First-principles data

unimolecular decomposition of WF₄(OH)(g) to WF₃(OH)(g) and F(g)
functional: B2GP-PLYP-D3(BJ)//ωB97X-D3(BJ)
remark: not checked against measurements
bond dissociation energy at 0 K: 4.83 eV